## ordered BiOBr₀.₅Cl₀.₅ (Imma, no. 74), freestanding sheet, thickness 1 layer
r²SCAN+D3(BJ) results
CBM depth below vacuum: 4.58 eV

## W₂MoS₃Se₃ (Cm, no. 8), freestanding sheet, thickness 1 layer
PBE+D3(BJ) results
remark: doubtful
CBM depth below vacuum: 3.55 eV

## InAs, (110) film, about 11 Å thick, with Sb for the outermost As
SCAN results
CBM depth below vacuum: 4.02 eV

## ordered Ga₀.₅Al₀.₅As, (112̄0)-oriented film, t_film ≈ 8 Å, surface ∥ parent {110}_cubic, outermost As → Sb
DFT (PBEsol) results
CBM depth below vacuum: 4.16 eV

## ordered ZrSe₁.₅S₀.₅ (Cm, no. 8), freestanding sheet, 2 monolayers
PBE+D3(BJ) results
CBM depth below vacuum: 5.29 eV

## theta-Al₂O₃, (100)-oriented surface, thickness t = 5.8 Å
DFT (PBEsol) results
CBM depth below vacuum: 2.65 eV
measured: Al2O3 (phase not stated): electron affinity 1.92 eV

## K₂MgH₂F₂ (I4/mmm, no. 139), (001)-oriented surface, thickness t = 13.3 Å
HSE06@PBE results
CBM depth below vacuum: 0.70 eV

## CuPt-type In₀.₅Ga₀.₅As, (112̄0)-oriented surface, thickness t = 10.4 Å
PBE+D3(BJ) results
CBM depth below vacuum: 4.07 eV

## SnSi₂ (Imma, no. 74), (110)-oriented surface, slab thickness 5.8 Å, H-passivated
rev-vdW-DF2 results
CBM depth below vacuum: 2.96 eV

## As₂Se₃ (C2/m, no. 12), freestanding sheet, thickness 1 layer
HSE06@PBE results
CBM depth below vacuum: 4.14 eV

## B1 KF, (110)-oriented surface, thickness t = 5.6 Å
HSE06@PBE results
CBM depth below vacuum: 0.88 eV

## NaSbSeTe (R3m), (11-20) surface, 4.2 Å film
HSE06@PBE results
CBM depth below vacuum: 2.65 eV

## ordered Hf₀.₅Ti₀.₅SSe (Pm, no. 6), freestanding sheet, 3 monolayers
r²SCAN+rVV10 results
CBM depth below vacuum: 5.58 eV

## InBiSb4Se6Te3, sheet
DFT (r2SCAN) results
remark: doubtful
CBM depth below vacuum: 4.74 eV

## perovskite MgGeO3 (Pnma), (001) surface, 9.9 Å film
WC results
CBM depth below vacuum: 4.82 eV

## CaPbB₄C₄ (I422, no. 97), (100)-oriented surface, thickness t = 10.8 Å
DFT (PBE) results
CBM depth below vacuum: 4.05 eV

## BiSbSeTe₂, freestanding sheet
PW91 results
remark: doubtful
CBM depth below vacuum: 4.91 eV

## BiSbS₃ (R3m, no. 160), freestanding sheet, 2 monolayers
DFT (LDA) results
remark: doubtful
CBM depth below vacuum: 5.55 eV

## InGa₂P₂As, (100)-oriented film, thickness t ≈ 8 Å (ordered-cell indices)
HSE06@PBE results
CBM depth below vacuum: 3.60 eV

## ordered Sc₂S₁.₅Se₁.₅, neutral antisite Se on the S sublattice (Se_S) (6-fold site) in a sheet, 20-atom simulation cell
hybrid DFT (HSE06) results
CBM depth below vacuum: 4.60 eV

## SnTeSe, freestanding sheet
DFT (r2SCAN) results
remark: doubtful
CBM depth below vacuum: 5.42 eV

## zinc-blende AlAs (F-43m), (110) surface, 18.1 Å film
HSE06@PBE results
CBM depth below vacuum: 4.18 eV
measured: AlAs (F-43m): electron affinity 3.5 eV (300 K)

## cotunnite-type ThS₂, (001)-oriented surface, thickness t = 4.3 Å
DFT (LDA) results
CBM depth below vacuum: 4.03 eV

## In3AsSb2 (I-4m2), (100) surface, 6.8 Å film
DFT (r2SCAN) results
CBM depth below vacuum: 4.38 eV